DFT results

When a (110)-oriented film of I3 In1 Mn1 (about 8 Å thick (on the ordered crystal's own axes), with Br for the outermost I) is calculated with HSE06 hybrid DFT, the electron affinity is 3.30 eV. When SnSi7 in P21/m is calculated with GFN1-xTB (tight binding), the density of states within about 0.4 eV of the Fermi energy is 0.154 states/eV per atom. We ran DFT (PBEsol) on a neutral Mn-on-Au antisite (site 3 of 4) in MnAu9Ag2 in P4/mmm (24-atom cell) (remark: not the ground state) and found that its mean outward NN displacement Δr around the defect is -0.025 Å and its maximum host-atom displacement is 0.044 Å. When yttrium phosphate in P6222 is calculated with HSE06 hybrid DFT, the heat of formation is -3.07 eV/atom. When a (101)-oriented Sn3 Y5 surface in I4/mcm (10.8 Å film) is calculated with DFT-LDA (remark: doubtful: it includes the strain energy of another functional's geometry), the E_surf is 1.13 J/m^2. When Mg1 Sb4 Sr4 Zn1 in Cm is calculated with SOGGA, the average volume per atom is 31.8 Å³ per atom. We ran SOGGA on YPt2In in P21/m (remark: doubtful: it includes the strain energy of another functional's geometry) and found that its heat of formation is -0.87 eV/atom. When a (11-20)-oriented Ge1 Pd1 Ti1 surface in P63mc (6.3 Å film) is calculated with TM (remark: doubtful: it includes the strain energy of another functional's geometry), the E_surf is 2.09 J/m^2. We ran r2SCAN meta-GGA on a neutral vacant copper site (7-fold site) in Cu2 Ge1 Sn1 Y2 in P3m1 (24-atom cell, from the pure elements) and found that its E_form is 0.79 eV. When Co1 Nb6 Rh1 in Pm-3 is calculated with DFT (PBEsol), the B0 is 214 GPa. We ran r2SCAN meta-GGA on the (11-20) surface of LaCu2InO4 in P-3m1 (7.2 Å film) and found that its E_surf is 0.62 J/m^2. When Pb substituting for Al (site 4 of 4) in Al3P2As in P-4m2 (1 in 24) is calculated with DFT (PBEsol), the substitutional energy is 2.11 eV. When a vanadium substitutional on niobium in a sheet of niobium oxide dibromide (1 in 8) is calculated with DFT (PBEsol), the electron affinity is 4.86 eV. We ran r2SCAN+rVV10 on a (11-20)-oriented Co3 Ni2 Pd1 surface in P-6m2 (7.6 Å film) (remark: doubtful: it includes the strain energy of another functional's geometry) and found that its E_surf is 2.45 J/m^2. When a (11-20) film of BaGeAs (about 9 Å thick, with Al for the outermost As) is calculated with LDA+SOC, the density of states within about 0.2 eV of the Fermi energy is 0.495 states/eV per atom. We ran HSE06 hybrid DFT on a gold substitutional on rhodium in Pt3 Rh1 in I4/mmm (1 in 8) and found that its density of states within about 0.4 eV of the Fermi energy is 1.199 states/eV per atom.